Computed values

Within HISS, extra F atom at an interstitial site near the amorphous HfO₂/amorphous InGaZn₄O₇ interface (host a-InGaZn₄O₇, depth from interface 2: 0.4 Å, bonded neighbors: 2 Hf at q = +1, 1 Hf at q = -1) (remark: one site in one model; a metastable level in HSE06; includes a wider rearrangement of the stack; the defect moves or rebonds away from this site; not converged with the cell's size; its depth differs with its charge; the same calculation in HSE06 missed its lab check) is found to have a transition level above valence band of amorphous InGaZn4O7 (0/-1) of 1.22 eV.